Calculated properties

Crystal, Case, Method, Remark, "Core-level C 1s binding-energy shift (relative to C bonded to 3 H and N in gaseous AlH3(NMe3), after adding the adsorbate-free surface's work function) [eV]"
pristine copper (111) substrate, "C atom (bonded to 3 H and N; one of 3 alike) of intact adsorbed AlH3(NMe3), coverage 1.14 × 10¹⁴ cm⁻²", RPBE ΔSCF on r²SCAN+rVV10 geometries, "not checked against measurements; at best metastable, as a reacted form is lower; the hole is probably overscreened in this small cell; a charge-transfer final state, so the main line may lie higher", -0.33